DFT results

At the DFT-HSE06 level, the (110) face of FeF2 (space group C2/m, no. 12) (9.2 Å film) (remark: not the ground state) shows an ionization potential of 5.12 eV.

According to HISS, Ir8Cu2Al5Ga (space group Amm2) has a density of states within about 0.4 eV of the Fermi energy of 0.201 states/eV per atom.

According to DFT-r2SCAN, the (11-20) surface of CuPt-ordered In2PAs (space group R3m) (8.5 Å film) has a conduction band minimum below the vacuum level of 3.92 eV.

According to BLYP, Ga8AsN7 (space group Fm-3m, no. 225) (remark: doubtful: it includes the strain energy of another functional's geometry) has an energy of mixing ΔE_mix (reference states: GaN and GaAs, both in space group Fm-3m) of 243.1 meV/atom.